First-principles data

Calculations on K2MgPb [Cmcm] with r2SCAN yield a density ρ of 3.22 g cm⁻³ and a cohesive energy of 1.80 eV/atom.